| Crystal | Symmetry | Method | Remark | Highest optical phonon frequency at Γ [cm⁻¹] |
|---|---|---|---|---|
| trigonal NbWMoSe6 | No. 156 | rVV10 | without LO-TO splitting | 318 |
| orthorhombic DyPd5Ge2 | No. 71 | PET-OMat-S (machine-learned potential) | without LO-TO splitting | 261 |
| monoclinic Y2Ir6Al | No. 12 | MACE-MPA-0 (machine-learned potential) | without LO-TO splitting | 338 |
| Rh2Pt3 | R-3m | PET-OMat-S (machine-learned potential) | without LO-TO splitting | 229 |